Simulation summary

C [Fd-3m], interstitial N, charge -1, no free-carrier scattering, 1e20 defects/cm³, 300 K, relaxation-time approximation / r2SCAN + T-matrix and Boltzmann transport (remark: this method missed its lab check on dopants that give free carriers) / phonon frequency at 50% cumulative lattice thermal conductivity: 6.3 THz / mean free path below which phonons carry 50% of the heat: 1400 nm
H-covered Si(001)-2×1, with its top three layers of Ge, reaction H* + H* → H2(g) (recombinative desorption; both atoms leave one Ge atom) with both atoms from the first of two neighbouring top atoms that aren't dimerised (GeH-H and GeH-H), surface supercell of 2.36 nm² / transition-state theory on ωB97M-V//r2SCAN+rVV10 with a CCSD(T) cluster correction (remark: r2SCAN+rVV10 missed its lab check on barriers) / log₁₀ of the first-order rate constant for barrier crossing at 400 °C, in s⁻¹: 0.6 / log₁₀ of the first-order rate constant for barrier crossing at 600 °C, in s⁻¹: 3.6 / log₁₀ of the first-order rate constant for barrier crossing at 800 °C, in s⁻¹: 5.5 / log₁₀ of the first-order rate constant for barrier crossing at 1000 °C, in s⁻¹: 6.8
a-Al₂O₃ with Ru(0001) top and bottom electrodes, Al atom (bonded to 3 O at 1.74 to 1.86 Å and 3 Ru at 2.60 to 2.73 Å; 2.1 Å into the amorphous Al2O3 from the electrode's outer plane) in a stack / PBEsol ΔSCF on r2SCAN geometries (remark: atoms' shifts narrowly missed their lab check; one small model of the interface; the stack has a lower, rebuilt form; the shift's zero is unsure by a few tenths of an eV; the frozen core made Al's shifts 12% off in test molecules) / Al 2p BE shift (reference: mean peak position in amorphous Al₂O₃, 3–5.5 Å from the metal): -1.31 eV / initial-state Al 2p core-level BE shift (zero at the mean line 3–5.5 Å from the metal in amorphous Al₂O₃): -0.38 eV / electronic relaxation contribution to the Al 2p BE shift vs. the average over aluminum atoms 3 to 5.5 Å from the metal in amorphous Al₂O₃: -0.93 eV
Si2N2O [Cmc21], B on Si's site next to a vacancy of O, charge -1, atom: Si with 3 N at 1.84 to 1.86 Å, 1.3 Å from the defect / r²SCAN (remark: the vacancy's electrons may be shared out unevenly) / ground-state Bader charge of Si: 1.66 e / change in Si Bader charge relative to the perfect crystal: -1.47 e
gaseous WH2Cl3⁻, triplet, anion of: trichlorodihydridotungsten / ωB97X-D3(BJ) / Hirshfeld atomic charge of W: 0.22 e / min. signed Hirshfeld charge on one H atom: -0.17 e / most positive stockholder (Hirshfeld) charge of any H atom: -0.12 e / min. signed Hirshfeld charge on one Cl atom: -0.38 e / most positive stockholder (Hirshfeld) charge of any Cl atom: -0.27 e / Hirshfeld spin on W: 1.66
a-Al₂O₃/a-InGaZn₄O₇ stack, Zn atom (bonded to 1 H at 1.70 Å and 3 O at 1.94 to 2.12 Å; bonded to the added H; 0.4 Å into the amorphous InGaZn4O7 from the interface) at an O vacancy with added 2 H (charge +2; 1.2 Å into the amorphous Al2O3 from the interface) in a stack / HSE06 ΔSCF (remark: atoms' shifts narrowly missed their lab check; one small model of the interface; includes a wider rearrangement of the stack) / Zn 2p core-level shift with respect to the mean binding energy in the interior of a-InGaZn₄O₇ without the defect: 1.14 eV
niobium metal (Nb) [Im3̄m], Nb diffusion via vacancies, host-atom diffusion / PBEsol on r2SCAN geometries (remark: not checked against measurements) / barrier to long-range 3D migration: 0.57 eV
individual copper atom adsorbed on the (111) surface of rhodium under an equibiaxial compressive strain of 3% / PBEsol / shortest distance to an Rh atom at the transition state of the lowest-barrier hop: 2.40 Å / transition-state height above the clean surface's topmost atom, for the lowest-barrier hop: 1.97 Å / atoms-in-molecules (AIM) charge at the saddle point of the minimum-barrier hop: 0.20 e / absolute value of the Hirshfeld-projected spin moment on the adatom, easiest-hop TS: 0.00 Bohr magnetons
Si–O bond cleavage in SiF₃-OSi(OSiH₃)₃ (a cluster model of SiO₂) by HF₂⁻ in aqueous solution, plus 3 explicit H2O, etchant conc. 1 M, proceeding associatively / ωB97M-V/SMD//B3LYP-D4 (remark: this method missed its lab check) / G_rel of the reactant complex (RC) at 25 °C, with the infinitely separated reactants set to zero: 23.2 kJ mol⁻¹ / ΔG of the first intermediate (adduct) vs. separated reactants at 25 °C: -29.7 kJ mol⁻¹ / G(TS2) − G(separated reactants) for the Si–F bond-forming and H-transfer step at 25 °C: -13.7 kJ mol⁻¹ / Gibbs energy ΔG of the 2nd intermediate (addition complex) relative to the infinitely separated reactants at 25 °C: -37.1 kJ mol⁻¹ / relative Gibbs energy of intermediate 3 (adduct, 25 °C, separated reactants = 0): -49.3 kJ mol⁻¹ / Gibbs energy ΔG of the post-reactive complex relative to the reactants at infinite separation (25 °C): -55.0 kJ mol⁻¹
β-Si3N4(0001) with 6.0 NH2 and 6.0 NH per nm², C atom (in C2H10HfN3; bonded to 3 H and N; one of 2 alike) of the adsorbed product of the step N-Hf(NH2)(NMe2)2* + NH3 → N-Hf(NH2)2(NMe2)* + HNMe2 (earlier: Hf(NMe2)4 binds at N-H and loses NMe2 as HNMe2, then NH3 replaces the grafted group's NMe2 with NH2, releasing HNMe2), coverage 0.67 per nm² / r2SCAN on r2SCAN+rVV10 geometries (remark: the product may have lower forms) / Bader charge on C in the ground state: 0.39 e / Bader charge on C in the core-hole state, including the charge of the hole: -0.75 e / ΔN_Bader of the adsorbate (core-hole state minus ground state, overestimates charge transfer): 0.11 / range of initial-state C 1s core-level shifts among like atoms (max − min): 0.12 eV
gallium(III) arsenide (GaAs) [F4̄3m], Si replacing As at the coherent twin interface with (111) twin plane, rotation twin, q = -1, ΔE = E(defect at twin) − E(defect in bulk on the polar fault's lower-energy side) / HSE06 on r2SCAN geometries (VASP) (remark: not checked against measurements; uncertain by about 0.005 eV from the potential step across the fault) / E_seg (hexagonal stacking, 1.2 Å from the fault midplane toward the cation face): 0.018 eV / relative defect energy ΔE at a cubic (k) site 2.1 Å from the fault mid-plane towards the anion-polar face: 0.005 eV / site energy ΔE in a cubic stacking environment, 4.5 Å from the centre of the planar defect towards the cation-terminated face: 0.000 eV
interstitial H in amorphous In-Ga-Zn oxide (In:Ga:Zn = 2:1:2) / r²SCAN (remark: a learned potential made the glass; not checked against measurements; the RPA puts such levels lower in energy) / site-to-site standard deviation of the charge transition level ε(+1/-1) with the -1 state restricted to the hydride: 0.17 eV
a-InGaZnO₄ (6.9 OH/nm²), C atom (in C6H17N2OZr; bonded to 3 H and C; one of 2 alike) of the adsorbed product of the step O-Zr(NEtMe)3* + H2O → O-Zr(NEtMe)2(OH)* + HNEtMe (earlier: Zr(NEtMe)4 binds at O-H and loses NEtMe as HNEtMe), θ = 0.86 nm⁻² / r2SCAN ΔSCF on r2SCAN+rVV10 geometries (remark: its lab check passed, but had no case like this; one small patch, and a learned potential made the glass; the surface is metastable, as it has a lower form; the product may have lower forms) / C 1s core ionization energy (relative to the vacuum level of the surface with no adsorbate, calibrated using one experimental peak): 289.65 eV
Si(111):H (1 H per topmost Si), ordered monolayer of the alkene C4H8 (Si-H* + R-CH=CH2 → Si-CH2CH2R*, R = ethyl), surface density 5.21 molecules per nm², 2 in each cell / r2SCAN+rVV10 on rev-vdW-DF2 geometries (remark: not checked against measurements) / monolayer formation energy per molecule from the uncoated substrate and the vapor (negative values favorable): -1.39 eV
surface reaction P2* → 2 P* over the Si-terminated (110) plane of Mo₃Si / r2SCAN+rVV10//rev-vdW-DF2 (remark: not checked against measurements; a bond is so stretched that an adsorbate may be little more than its pieces) / reaction energy relative to isolated adsorbed species, without coadsorbate interactions: -0.32 eV
1,4-di-tert-butyl-1,4-diazabutadiene adsorbed on bare Cu(111), coverage 0.67 × 10¹⁴ cm⁻², molecular state / r2SCAN+rVV10 / adsorbate charge state from Bader charge analysis (net charge, electron gain negative): -0.91 e / Φ(with adsorbate) − Φ(without adsorbate): -1.01 eV
gas-phase reaction AgCl → Ag + Cl / r2SCAN-D4//PBE0-D3(BJ) / enthalpy of bond dissociation at 298 K: 313.1 kJ mol⁻¹
m-Hf₀.₅Zr₀.₅O₂ (space group P21/c) with substitutional Y at 3.12% and Sc at 3.12% of cation sites plus charge-compensating vacancies at 1.56% of O sites, σ = 0, single SQS configuration, Hf₁₅Zr₁₅YScO₆₃ / HSE06 on r2SCAN+rVV10 geometries (remark: not checked against measurements) / energy relative to the polar orthorhombic Pca2_1 phase: -59.9 meV per formula unit
germanium (Ge), Pd(Ge) / HSE06 (remark: an unsure finite-size correction; this method missed its lab check on levels) / ZPL (h⁺ capture at q = -1): 0.47 eV / Franck–Condon relaxation energy on hole trapping by the -1 charge state: 0.16 eV / ⟨ħω⟩ (h⁺ capture, initial q = -1): 23 meV / lower bound on the electron–phonon coupling strength (Huang–Rhys S) for hole capture at defect charge -1: 6.9 / classical NMP hole-capture barrier (initial charge state -1): 0.15 eV / luminescence band maximum for radiative capture of a hole by the defect with charge -1: 0.31 eV
elementary step SiH₃SiH₂SiH₂* → SiH₃SiH₂* + SiH₂* on the Ru/Si-terminated (110) surface of RuSi in the CsCl structure type / optB88-vdW//rev-vdW-DF2 (remark: not checked against measurements; an adsorbate has partly split; a bond is so stretched that an adsorbate may be little more than its pieces) / reaction energy relative to isolated adsorbed species, without coadsorbate interactions: 0.10 eV
antipolar orthorhombic (Pbca) HfO2 with Lu on 6.25% of the cation sites and Nb on 6.25% of the cation sites, stress-free, one quasi-random Hf28Lu2Nb2O64 cell / LDA (remark: not checked against measurements) / shortest cell edge in the pseudocubic setting: 4.951 Å / pseudocubic lattice parameter bpc, with apc ≤ bpc ≤ cpc: 5.006 Å / longest edge of the pseudocubic cell: 5.178 Å
gaseous Ta(vinyl)Cl4, name: tetrachloro(vinyl)tantalum / binary-encounter-Bethe (BEB) theory on Hartree-Fock orbitals with an ωB97M-V threshold (remark: not checked against measurements; Hartree-Fock's electronic state may differ from DFT's) / electron-impact TICS at 100 eV: 19.4 Å² / electron-impact TICS at 200 eV: 15.3 Å² / electron-impact TICS at 500 eV: 8.88 Å² / electron-impact TICS at 1000 eV: 5.36 Å²
Mo-site In in free-standing 2H-MoSe₂ single layer / rev-vdW-DF2 (remark: such values missed their lab check) / (−/2−) charge transition level above the VBM: 1.68 eV / (−/2−) charge transition level below the CBM: -0.19 eV / ε(-1/-2) vs. vacuum: -3.85 eV
initially bare m-ZrO₂(1̄11) after adsorption of 0.8 HCl/nm², cell area 1.33 nm² / r2SCAN+rVV10 / initial-state mean Bader charge of the surface oxygen atoms that go on to bond 1 added H: -1.22 e / mean net atomic charge (Bader) after modification, surface O with 1 added H neighbors: -1.29 e / pre-modification average O–Zr back-bond distance (bonds that remain unbroken) at surface O sites that bind 1 added H: 1.979 Å / final mean length of surviving O–Zr back bonds at surface O coordinated by 1 added H: 2.179 Å